Simulation summary

Calculations on Nb$_2$NiTa$_3$ in Cmmm with DFT (PBEsol) yield a volume of 16.4 Å³ per atom.